Calculated properties

With HSEsol, we obtain for Ru₅Co intermetallic (P-3m1) a DOS near EF (about ±0.4 eV) of 0.642 states/eV per atom, a spin polarisation in the vicinity of the Fermi level of -4.80 % and a maximum site-projected spin moment of 2.095 μ_B.
Calculations on a neutral Ca vacancy in CaMnNiP₂ (calcium manganese nickel phosphide) (I-4m2) (simulation box of 25 atoms) with GGA-PBEsol yield a DOS near EF (about ±0.4 eV) of 0.613 states/eV per atom.
With HSE06 hybrid DFT, we obtain for neutral In on the Sb site (site 1 of 2) in ordered InAs₀.₂₅Sb₀.₇₅ (P-1) (simulation box of 32 atoms) a DOS near EF (about ±0.4 eV) of 0.420 states/eV per atom.
With r2SCAN meta-GGA, we obtain for a neutral Fe vacancy in Ba3NbFe2O9 (P-3m1) (30-atom cell) (remark: doubtful: the average over energy may be far from the value at the Fermi level itself, and can even change the other way) a DOS near EF (about ±0.4 eV) of 0.137 states/eV per atom and a spin polarisation in the vicinity of the Fermi level of 40.78 %.
Calculations on SrLa₂Sn₂ intermetallic (P4/mbm) with GGA-PBEsol yield a DOS near EF (about ±0.4 eV) of 0.814 states/eV per atom.
With HSE06 hybrid DFT, we obtain for Cu replacing Ru (site 2 of 2) in 6H-BaRuO₃ (site fraction 1/6) (remark: doubtful: the cells may be in different spin or electronic states, so their differences needn't come from the stated change) a DOS near EF (about ±0.4 eV) of 0.032 states/eV per atom.
Calculations on a neutral Ni vacancy in Pt₂Ni₂Cu₂Al₉ intermetallic (P-3m1) (simulation box of 45 atoms) with GGA-PBEsol yield a DOS near EF (about ±0.4 eV) of 0.235 states/eV per atom.
With r2SCAN meta-GGA, we obtain for Al replacing Zn in Ti₂ZnN MAX phase (site fraction 1/8) a DOS near EF (about ±0.4 eV) of 0.470 states/eV per atom.